Calculated properties

| formula | case | method | remark | weakest principal silicon-29 hyperfine coupling [MHz] | ²⁹Si principal hyperfine coupling constant (intermediate in magnitude) [MHz] | ²⁹Si A-tensor eigenvalue of greatest magnitude [MHz] |
|---|---|---|---|---|---|---|
| Si | V(Si)-Al(Si) complex, charge -2, spin 1/2, about C2h symmetry, nucleus: Si with 3 Si at 2.35 to 2.41 Å and 1 Al at 2.70 Å, 3.62 Å from the atom with the most spin, mean of 2 alike | HSE06 | rough, as it's sensitive to the k-mesh; the isotropic part lacks core polarization | 22.0 | 22.4 | 23.7 |
| 4H-SiC | W(Si) defect, 4H polytype, charge +1, spin 1/2, on the quasi-cubic site of Si, about Cs symmetry, nucleus: Si with 4 C at 1.87 to 1.88 Å, 3.14 Å from the atom with the most spin, mean of 2 alike | HSE06 | the isotropic part lacks core polarization | -51.5 | -51.7 | -63.2 |